Si, substitutional B paired with a Co interstitial defect, charge 0, spin 1, about C3v symmetry, nucleus: Si with 4 Si at 2.35 to 2.37 Å, 4.63 Å from the atom with the most spin, mean of 3 alike by r2SCAN on HSE06 geometries (remark: the isotropic part lacks core polarization) => isotropic hyperfine interaction with the ²⁹Si nucleus -5.99 MHz, ²⁹Si dipolar hyperfine coupling T (A∥ = a_iso + 2T) -0.89 MHz
beta-Si3N4, N-site vacancy paired with a H interstitial defect, charge +1, spin 1/2, on the N site with 3 Si at a mean 1.73 Å, about Cs symmetry, nucleus: Si with 3 N at 1.69 to 1.71 Å, 3.1 Å from the atom with the most spin by PBEsol on HSE06 geometries (remark: this charge is never the stable one; the isotropic part lacks core polarization) => isotropic hyperfine interaction with the ²⁹Si nucleus -221 MHz, ²⁹Si dipolar hyperfine coupling T (A∥ = a_iso + 2T) -18.5 MHz
α-quartz SiO2 [P3221], C on Si's site next to Sn on Si's site, charge +1, spin 1/2, about C1 symmetry, nucleus: Si with 4 O at 1.61 to 1.62 Å, 3.44 Å from the atom with the most spin by DD-PBE0 on HSE06 geometries (remark: the isotropic part lacks core polarization) => isotropic hyperfine interaction with the ²⁹Si nucleus 1.60 MHz, ²⁹Si dipolar hyperfine coupling T (A∥ = a_iso + 2T) -0.46 MHz
4H-SiC [P6_3mc], C-site vacancy paired with a Si-site vacancy, 4H polytype, charge -3, spin 1/2, on the hexagonal site of C and the quasi-cubic site of Si, about Cs symmetry, nucleus: Si with 3 C at 1.90 to 1.95 Å, 3.06 Å from the atom with the most spin, mean of 2 alike by DD-PBE0 on HSE06 geometries (remark: the isotropic part lacks core polarization) => isotropic hyperfine interaction with the ²⁹Si nucleus -60.5 MHz, ²⁹Si dipolar hyperfine coupling T (A∥ = a_iso + 2T) -9.49 MHz
hafnon (HfSiO4), O-site vacancy paired with a Si-site vacancy, charge -1, spin 1/2, about C1 symmetry, nucleus: Si with 4 O at 1.62 to 1.63 Å, 3.74 Å from the atom with the most spin by PBEsol on HSE06 geometries (remark: this charge is never the stable one; the isotropic part lacks core polarization) => isotropic hyperfine interaction with the ²⁹Si nucleus -27.8 MHz, ²⁹Si dipolar hyperfine coupling T (A∥ = a_iso + 2T) -3.13 MHz
zinc-blende Si0.5Ge0.5, Cu incorporated on the Si sublattice, an ordered alloy, charge -2, spin 1/2, about Cs symmetry, nucleus: Si with 4 Ge at 2.41 Å, 5.88 Å from the atom with the most spin, mean of 2 alike by DD-PBE0 on HSE06 geometries (remark: the isotropic part lacks core polarization) => isotropic hyperfine interaction with the ²⁹Si nucleus -25.2 MHz, ²⁹Si dipolar hyperfine coupling T (A∥ = a_iso + 2T) -4.31 MHz
sinoite (Si2N2O), O-site vacancy paired with an O-site vacancy, charge -1, spin 1/2, about Cs symmetry, nucleus: Si with 3 N at 1.76 to 1.83 Å and 1 Si at 2.44 Å, with the most spin, mean of 2 alike by PBEsol on HSE06 geometries (remark: the isotropic part lacks core polarization) => isotropic hyperfine interaction with the ²⁹Si nucleus 0.42 MHz, ²⁹Si dipolar hyperfine coupling T (A∥ = a_iso + 2T) -10.2 MHz